crystal; system; theory; remark; result
pristine (-111) facet of m-HfO2; "Co atom (in C11H10Co2O5; bonded to 5 C and Co) of the adsorbed product of the step CCTBA → CO* + C11H10Co2O5* (CCTBA dissociates at its Co-C bond), adsorbed at a surface density of 0.76 × 10¹⁴ per cm²"; PBEsol ΔSCF on r2SCAN+rVV10 geometries; "its lab check passed, but had no case like this; its calibration, in a metal, may not carry over; the product may have lower forms; less sure for a transition metal in a compound"; core-level Co 2p3/2 binding energy (from the vacuum level of the adsorbate-free surface, calibrated to one measured line) 786.16 eV
pristine Co(0001); "surface Co atom (bonded to H and 9 Co, and to O of the adsorbate; 0.1 Å above the adsorbate-free surface's top heavy atom) beside the adsorbed product of the step OH* → O* + H* (earlier: OH is adsorbed alone), adsorbed at a surface density of 1.19 × 10¹⁴ per cm²"; RPBE ΔSCF on r2SCAN+rVV10 geometries; "its calibration, in a metal, may not carry over; the product may have lower forms; about the mean of a spin-split line"; core-level Co 2p3/2 binding energy (from the Fermi level, calibrated to one measured line) 778.26 eV
Mo(110), with half a layer of O in threefold hollows (2×1); "Co atom (in C12H10Co2O6; bonded to 6 C and Co) of reacted dicobalt hexacarbonyl tert-butylacetylene (rearranged), coverage 0.55 per nm²"; RPBE ΔSCF on r2SCAN+rVV10 geometries; "its lab check passed, but had no case like this; its calibration, in a metal, may not carry over; other products may be lower; less sure for a transition metal in a compound"; core-level Co 2p3/2 binding energy (from the Fermi level, calibrated to one measured line) 780.54 eV
clean (0001) face of Al2O3 in the alpha phase; "Co atom (in C11H10Co2O5; bonded to 5 C and Co, and to Al of the surface) of the adsorbed product of the step CCTBA → CO* + C11H10Co2O5* (CCTBA dissociates at its Co-C bond), adsorbed at a surface density of 0.73 × 10¹⁴ per cm²"; HSE06 ΔSCF on r2SCAN+rVV10 geometries; "its lab check passed, but had no case like this; its calibration, in a metal, may not carry over; the product may have lower forms; less sure for a transition metal in a compound"; core-level Co 2p3/2 binding energy (from the vacuum level of the adsorbate-free surface, calibrated to one measured line) 785.61 eV
CoSi2(111) (bare, Si-Co-Si termination); "surface Co atom (bonded to 7 Si, and to I of the adsorbate; 0.5 Å below the adsorbate-free surface's top heavy atom; one of 3 alike) beside intact adsorbed SiI4, adsorbed at a surface density of 0.91 × 10¹⁴ per cm²"; r2SCAN ΔSCF on r2SCAN+rVV10 geometries; "its lab check passed, but had no case like this; its calibration, in a metal, may not carry over; at best metastable, as a reacted form is lower"; core-level Co 2p3/2 binding energy (from the Fermi level, calibrated to one measured line) 778.27 eV
pristine W(110); "Co atom (in C5H5Co; bonded to 5 C, and to 4 W of the surface) of the adsorbed product of the step Co(C5H5)(CO)* → Co(C5H5)* + CO* (earlier: CoCp(CO)2 dissociates at its bond to CO), adsorbed at a surface density of 0.88 × 10¹⁴ per cm²"; r2SCAN ΔSCF on r2SCAN+rVV10 geometries; "its lab check passed, but had no case like this; its calibration, in a metal, may not carry over; the product may have lower forms; less sure for a transition metal in a compound"; core-level Co 2p3/2 binding energy (from the Fermi level, calibrated to one measured line) 778.72 eV